Zr₅In₃ [Cmmm] / optPBE-vdW / density of states within about 0.2 eV of the Fermi energy 0.955 states/eV per atom
L12 PtPd3 [Pm-3m] / r²SCAN / density of states within about 0.2 eV of the Fermi energy 1.794 states/eV per atom
HfW [P4/nmm] / GGA-PBEsol / density of states within about 0.2 eV of the Fermi energy 1.248 states/eV per atom / average vF 3.421 10⁵ m/s / direction-averaged Drude plasma frequency 5.447 eV / Drude plasma frequency for light polarized in the basal plane 6.005 eV / Drude plasma energy ħω_p along the c axis 4.108 eV / ⟨ρλ⟩ (orientational average) 7.144 10⁻¹⁶ Ω m²
WTiNb2C4 [Pmm2], on the lattice of WTiMo2C4 / SCAN+rVV10 / density of states within about 0.2 eV of the Fermi energy 0.485 states/eV per atom
Nb₄N₅ [I4/m], ε_biax = -1.6% in the (001) plane / HSEsol / density of states within about 0.2 eV of the Fermi energy 0.137 states/eV per atom / strain energy Es 12.70 meV/atom / average in-plane stress (tensile positive) -12.25 GPa
CoPdNi₄ [P3m1], +2.4% axial strain in the [112̄0] direction / HISS (remark: doubtful: the cell isn't fully relaxed) / density of states within about 0.2 eV of the Fermi energy 0.267 states/eV per atom / spin polarization near EF -11.78 % / maximum spin magnetic moment on a single atom 2.422 Bohr magnetons / strain energy Es -53.67 meV/atom / uniaxial tensile stress (negative in compression) 0.864 GPa
CuGeAsTe [R3m] / GGA-PBEsol / density of states within about 0.2 eV of the Fermi energy 0.287 states/eV per atom / average vF 4.595 10⁵ m/s / polycrystalline shear modulus in the Voigt-Reuss-Hill approximation 18.76 GPa / polycrystalline Young's modulus (Hill) 51.31 GPa / single-crystal elastic constant C11 86.07 GPa / single-crystal elastic constant C12 61.39 GPa
TiTaGaAl [Pmmm] / GGA-PBEsol / density of states within about 0.2 eV of the Fermi energy 0.558 states/eV per atom / average vF 5.084 10⁵ m/s / polycrystalline shear modulus in the Voigt-Reuss-Hill approximation 69.35 GPa / polycrystalline Young's modulus (Hill) 180.1 GPa / Poisson's ratio from the Hill-averaged bulk and shear moduli 0.298 / longitudinal wave speed cL in a polycrystal 5.291 km s⁻¹
Al₃BN₂As₂ [Cm] / GGA-PBEsol / density of states within about 0.2 eV of the Fermi energy 0.059 states/eV per atom / polycrystalline shear modulus in the Voigt-Reuss-Hill approximation 62.96 GPa / polycrystalline Young's modulus (Hill) 161.3 GPa / Poisson's ratio from the Hill-averaged bulk and shear moduli 0.281 / longitudinal wave speed cL in a polycrystal 7.164 km s⁻¹ / transverse elastic wave velocity in the polycrystal 3.955 km s⁻¹
Hf4AuGa [I422] / HSE06 / density of states within about 0.2 eV of the Fermi energy 0.930 states/eV per atom
HfTiN₂ [Pmma], cell parameters taken from HfMoN₂ / r2SCAN+SOC / density of states within about 0.2 eV of the Fermi energy 0.421 states/eV per atom
Zr₂TiVN₄ [P3m1] / HISS / density of states within about 0.2 eV of the Fermi energy 0.347 states/eV per atom